- wurtzite beryllia [P6_3mc, No. 186], Hf_i diffusion, path: the lowest for long-range travel within one plane, charge +4: HSE (remark: a rival form or path lies close; not checked against measurements) volume of migration, defined as +∂Em/∂p 1.2 Å³, dE_m/dε for in-plane biaxial strain, (001) plane (ε > 0 in tension) 204 meV/%, (∂Em/∂ε)_min over orientations, uniaxial stress along [100], tension positive -15 meV/%, maximum strain derivative of the migration barrier over orientations, uniaxial stress along [100] (tensile strain positive) 144 meV/%
- fcc elemental silver, Ag-vacancy-assisted migration of Ag-site vanadium, path: the lowest for long-range travel: r²SCAN (remark: a rival form or path lies close; the same calculation in PBEsol missed its lab check) volume of migration, defined as +∂Em/∂p 2.8 Å³, rate of change of the diffusion barrier with equibiaxial tensile strain in the (111) plane, lowest value over orientations -33 meV/%, strain derivative of the migration barrier for biaxial strain in the (111) plane (tensile positive), maximum over orientations -7 meV/%, (∂Em/∂ε)_min over orientations, uniaxial stress along [100], tension positive -53 meV/%, maximum strain derivative of the migration barrier over orientations, uniaxial stress along [100] (tensile strain positive) 22 meV/%
- cubic magnesia [Fm-3m, No. 225], Mn_i diffusion, path: the lowest for long-range travel, charge +2: r²SCAN (remark: a rival form or path lies close; not checked against measurements) volume of migration, defined as +∂Em/∂p 0.3 Å³
- zinc-blende indium(III) phosphide [F-43m, No. 216], Sb_i diffusion, path: the lowest for long-range travel, charge +1: r²SCAN (remark: a rival form or path lies close; this method missed its lab check) volume of migration, defined as +∂Em/∂p -2.8 Å³, rate of change of the diffusion barrier with equibiaxial tensile strain in the (001) plane, lowest value over orientations -6 meV/%, strain derivative of the migration barrier for biaxial strain in the (001) plane (tensile positive), maximum over orientations 20 meV/%, (∂Em/∂ε)_min over orientations, uniaxial stress along [110], tension positive -65 meV/%, maximum strain derivative of the migration barrier over orientations, uniaxial stress along [110] (tensile strain positive) 59 meV/%
- WC-type tantalum mononitride, Ta-vacancy-assisted migration of Ta-site Zr, path: the lowest for long-range travel: RPBE (remark: a rival form or path lies close; not checked against measurements) volume of migration, defined as +∂Em/∂p 3.4 Å³, dE_m/dε for in-plane biaxial strain, (001) plane (ε > 0 in tension) -198 meV/%, (∂Em/∂ε)_min over orientations, uniaxial stress along [100], tension positive -128 meV/%, maximum strain derivative of the migration barrier over orientations, uniaxial stress along [100] (tensile strain positive) 35 meV/%
- zinc-blende ZnS [F-43m, No. 216], Ag_i diffusion, path: the lowest for long-range travel, charge +1: HSE (remark: a rival form or path lies close; an unconfirmed saddle; not checked against measurements) volume of migration, defined as +∂Em/∂p 4.6 Å³, dE_m/dε for in-plane biaxial strain, (001) plane (ε > 0 in tension) -18 meV/%, (∂Em/∂ε)_min over orientations, uniaxial stress along [110], tension positive -23 meV/%, maximum strain derivative of the migration barrier over orientations, uniaxial stress along [110] (tensile strain positive) 5 meV/%
- rutile germanium oxide, Ge-vacancy-assisted migration of Ge-site Nb, path: the lowest for long-range travel along one line, charge -3: HSE (remark: a rival form or path lies close; not checked against measurements) volume of migration, defined as +∂Em/∂p 8.0 Å³, dE_m/dε for in-plane biaxial strain, (001) plane (ε > 0 in tension) -177 meV/%, (∂Em/∂ε)_min over orientations, uniaxial stress along [100], tension positive -68 meV/%, maximum strain derivative of the migration barrier over orientations, uniaxial stress along [100] (tensile strain positive) -30 meV/%
- body-centered cubic niobium metal, Nb-vacancy-assisted migration of Nb-site Ru, path: the lowest for long-range travel: r²SCAN (remark: a loosely converged saddle; an unconfirmed saddle; the same calculation in PBEsol missed its lab check) volume of migration, defined as +∂Em/∂p 0.6 Å³, rate of change of the diffusion barrier with equibiaxial tensile strain in the (110) plane, lowest value over orientations -51 meV/%, strain derivative of the migration barrier for biaxial strain in the (110) plane (tensile positive), maximum over orientations 45 meV/%, dE_m/dε (uniaxial stress ∥ [100], tensile ε > 0) -2 meV/%